{"compound": "Rb2MnV2O6Cl2", "space_group": "Iba2", "method": "r²SCAN+U", "⟨q_Bader⟩(Rb) [e]": 0.89, "⟨q_Bader⟩(Mn) [e]": 1.53, "⟨q_Bader⟩(V) [e]": 2.26, "⟨q_Bader⟩(O) [e]": -1.04, "⟨q_Bader⟩(Cl) [e]": -0.80}
{"compound": "PbMo6Se8", "space_group": "R-3", "method": "DFT-r2SCAN", "g(E_F) [per eV per atom]": 0.47}
{"compound": "C16H18Cl2N2Pd", "space_group": "P-1", "method": "r²SCAN+rVV10", "distance between the nearest hydrogen and carbon atoms [Å]": 1.08, "distance between the nearest nitrogen and carbon atoms [Å]": 1.30, "closest C–C contact distance [Å]": 1.38, "distance between the nearest nitrogen and palladium atoms [Å]": 2.02, "distance between the nearest palladium and chlorine atoms [Å]": 2.30}
{"compound": "BaAgSn", "space_group": "P63/mmc", "method": "DFT-r2SCAN", "Drude plasma frequency [eV]": 3.56, "rms band velocity at the Fermi level [×10⁵ m/s]": 3.80, "electrical resistivity times electron MFP [×10⁻¹⁶ Ω m²]": 19.2, "minimum unscreened plasma frequency [eV]": 1.56, "Drude plasma energy (maximum over directions) [eV]": 4.22, "ρλ along the most favorable axis [×10⁻¹⁶ Ω m²]": 14.2}
{"compound": "LaIrGe2", "space_group": "Immm", "method": "DFT-r2SCAN", "V/N [Å^3/atom]": 20.5}
{"compound": "CrRh6Pd", "space_group": "P4/mmm", "method": "DFT-r2SCAN", "bulk elastic modulus [GPa]": 239}
{"compound": "BaCaGa2Al2", "space_group": "P-3m1", "method": "DFT-r2SCAN", "g(E_F) [per eV per atom]": 0.47}
{"compound": "YSiO", "space_group": "R-3m", "method": "DFT-r2SCAN", "bulk elastic modulus [GPa]": 113}
{"compound": "elpasolite cesium sodium lanthanum bromide", "method": "r²SCAN+rVV10", "Br NQR frequency ν_NQR (highest line) [MHz]": 14.2}
{"compound": "Ta2RhPd", "space_group": "I4/mmm", "method": "DFT-r2SCAN", "g(E_F) [per eV per atom]": 0.72}
{"compound": "Ba2TiVS6", "space_group": "C2/m", "method": "DFT-r2SCAN", "barium 5p occupation number per atom": 6.0, "centroid of the occupied Ba 5p PDOS (E_VBM = 0) [eV]": -12.71, "titanium 3d occupation number per atom": 2.7, "vanadium 3d occupation number per atom": 3.7, "centroid of the occupied V 3d PDOS (E_VBM = 0) [eV]": -2.72, "sulfur 3p occupation number per atom": 4.9}
{"compound": "wurtzite-derived Zn3WN4", "method": "DFT-r2SCAN", "G [GPa]": 66.6, "Young's modulus [GPa]": 176, "Poisson ratio": 0.32, "density [g/cm3]": 7.43, "bulk modulus (K) [GPa]": 162, "A^U": 0.08}
{"compound": "LaPd2Al10", "space_group": "Fmmm", "method": "DFT-r2SCAN", "reflectivity at 450 nm [%]": 68, "reflectivity at 550 nm [%]": 71, "reflectivity at 633 nm [%]": 72, "reflectivity at 650 nm [%]": 72}
{"compound": "C13H20BrNO2", "space_group": "P-1", "method": "DFT-HSE06", "theoretical VBM–CBM gap [eV]": 3.95}
{"compound": "Y4CoSe3", "space_group": "P2/c", "method": "DFT-r2SCAN", "E_hull [meV atom⁻¹]": 30, "cohesive energy per atom [eV/atom]": 5.15, "density [g/cm3]": 5.59}
{"compound": "Gd2O2BrCl", "space_group": "P4mm", "method": "r²SCAN+rVV10", "⟨q_Bader⟩(Gd) [e]": 2.12, "⟨q_Bader⟩(O) [e]": -1.35, "⟨q_Bader⟩(Br) [e]": -0.75, "⟨q_Bader⟩(Cl) [e]": -0.80}